Computed values

- Ba₂PbTi₃O₉ (space group P4/mmm, #123): MACE-MPA-0+D3(BJ) (machine-learned potential) lowest optical-branch frequency at the BZ center (negative for an imaginary mode) -177.9 cm-1
- LiAuGa₂ (space group Fm3̄m, #225): GGA-PBEsol lowest optical-branch frequency at the BZ center (negative for an imaginary mode) 113.7 cm-1
- mercury(II) telluride (space group P3₂21, #154), under biaxial strain of +2% in the (0001) plane: GGA-PBEsol lowest optical-branch frequency at the BZ center (negative for an imaginary mode) 25.44 cm-1
- ScGaAl₂N₄ (space group P4̄2m, #111), under 5 GPa: GGA-PBEsol lowest optical-branch frequency at the BZ center (negative for an imaginary mode) 206.6 cm-1, orientationally averaged electronic relative permittivity εr,∞ 5.658